Compound; Space group; Case; Functional; Remark; Result
NiIrCaP2(100) surface; No. 119; 3.9 Å thick film; PBEsol+DMFT; -; "largest lasting moment of a d shell in the paramagnet 0.063 μB; largest instantaneous moment of a d shell 0.942 μB; mass enhancement of the quasiparticles 1.090"
Li2PbF6 (lithium hexafluoroplumbate); No. 146; Mn_Li center (site 1 of 2), 1 out of 8; PBEsol+DMFT; -; "largest lasting moment of a d shell in the paramagnet 4.807 μB; largest instantaneous moment of a d shell 4.827 μB"
GeCu2O4; No. 15; Fe_Cu center, 1 out of 8; PBEsol+DMFT; -; "largest lasting moment of a d shell in the paramagnet 3.792 μB; largest instantaneous moment of a d shell 3.818 μB"
Mn3N2 (manganese(II) nitride); No. 123; Ge_Mn center (5-fold site), 1 out of 24; PBEsol+DMFT; -; "largest lasting moment of a d shell in the paramagnet 4.435 μB; largest instantaneous moment of a d shell 4.503 μB"
NiIrBaAs2; No. 119; -; PBEsol+DMFT; -; "largest lasting moment of a d shell in the paramagnet 0.149 μB; largest instantaneous moment of a d shell 1.006 μB"
MnTa3; No. 223; -; PBEsol+DMFT; -; "largest lasting moment of a d shell in the paramagnet 0.849 μB; largest instantaneous moment of a d shell 2.261 μB"
Al5Pd4Mn(110) surface; No. 123; 6.4 Å thick film; PBEsol+DMFT; -; "largest lasting moment of a d shell in the paramagnet 3.462 μB; largest instantaneous moment of a d shell 3.601 μB"
Fe3Ge; No. 221; Cu_Ge center, 1 out of 8; PBEsol+DMFT; -; "largest lasting moment of a d shell in the paramagnet 1.790 μB; largest instantaneous moment of a d shell 2.331 μB"
NiK2Br5; No. 107; Te_Br center (5-fold site), 1 out of 20; PBEsol+DMFT; -; "largest lasting moment of a d shell in the paramagnet 1.397 μB; largest instantaneous moment of a d shell 1.602 μB"
IrRh2; I41/amd; (001) surface, 11.4 Å film; PBEsol+DMFT; -; "largest lasting moment of a d shell in the paramagnet 0.150 μB; largest instantaneous moment of a d shell 1.318 μB; mass enhancement of the quasiparticles 1.140"
Ga6Cu6Zr; No. 71; Mn_Cu center (site 1 of 2), 8.33% Mn-doped; PBEsol+DMFT; -; "largest lasting moment of a d shell in the paramagnet 3.021 μB; largest instantaneous moment of a d shell 3.279 μB"
PdMn2Sc3Ge3; No. 38; -; PBEsol+DMFT; not the ground state; "largest lasting moment of a d shell in the paramagnet 2.564 μB; largest instantaneous moment of a d shell 3.008 μB"
MnCaF6; No. 225; -; PBEsol+DMFT; -; "largest lasting moment of a d shell in the paramagnet 2.952 μB; largest instantaneous moment of a d shell 3.100 μB"
NiCo3La2Si4; No. 115; -; PBEsol+DMFT; -; "largest lasting moment of a d shell in the paramagnet 0.480 μB; largest instantaneous moment of a d shell 1.449 μB"
Fe6ZrP4; No. 187; -; PBEsol+DMFT; -; "largest lasting moment of a d shell in the paramagnet 0.265 μB; largest instantaneous moment of a d shell 1.694 μB"
Cu2CoSc3; No. 65; neutral Va_Sc center (8-fold site), 24-site supercell; PBEsol+DMFT; -; "largest lasting moment of a d shell in the paramagnet 0.185 μB; largest instantaneous moment of a d shell 1.420 μB"